Calculated properties

Calculations on neutral V_P (next to 6 Cr) in Cr2P3W (#187) (24-site supercell) with GGA-PBEsol yield a mean density of states in a window of roughly ±0.4 eV centred on EF of 0.707 states/eV per atom.
With GGA-PBEsol, we obtain for CoNiCuPd (Pmm2) a mean density of states in a window of roughly ±0.4 eV centred on EF of 1.085 states/eV per atom, a spin polarization near the Fermi level of -57.84 % and a maximum atom-resolved spin moment of 1.878 μ_B.
With GGA-PBEsol, we obtain for La substituting for Y in YRh2 (Fd-3m) (25% La) a mean density of states in a window of roughly ±0.4 eV centred on EF of 0.689 states/eV per atom.
With PW91, we obtain for O_N (site 3 of 3) in ordered Hf0.4Zr0.6N (#166) (20% O-doped) a mean density of states in a window of roughly ±0.4 eV centred on EF of 0.334 states/eV per atom.
Calculations on Zr substituting for Hf in HfWCN (P3m1) (1 in 9) with r²SCAN yield a mean density of states in a window of roughly ±0.4 eV centred on EF of 0.372 states/eV per atom.
With PW91, we obtain for InMg2 (#189) a mean density of states in a window of roughly ±0.4 eV centred on EF of 0.387 states/eV per atom.
Calculations on Ba3O9TaTi2 (#123) with GGA-PBE yield a mean density of states in a window of roughly ±0.4 eV centred on EF of 0.196 states/eV per atom.
With GGA-PBEsol, we obtain for F_N (next to 6 Nb) in ordered Ta0.5Nb0.5N (#187) (6.25% F-doped) a mean density of states in a window of roughly ±0.4 eV centred on EF of 0.196 states/eV per atom.